HSE06 predicts that Ba2NiSeO6 [Fm-3m] (remark: not the ground state; doubtful) has a calculated electronic band gap of 2.11 eV.
SG4 gives FrK2F3 [P-3m1] (+1.2% uniaxial strain along [0001]) an ε$_s$ of 8.8.